Crystal, Space group, Method, Result
Ba1 Bi2 Cd1 In1, "P6₃/mmc, hexagonal", r²SCAN+rVV10, compression modulus 36 GPa
B3 Y7, "Pmmm, orthorhombic", r2SCAN, formation energy per atom -0.23 eV per atom